{"compound": "B19 IrW(1 0 0) surface", "space_group": "Pmma", "system": "6.7 Å thick film", "method": "DFT-r2SCAN", "vacuum work function [eV]": 5.14}
{"compound": "ZnIn2S4", "system": "Bi substituting for Zn in a sheet, under +1.2% of biaxial strain in its plane, 1 in 4", "method": "PBE+rVV10L", "remark": "doubtful", "vacuum work function [eV]": 3.85}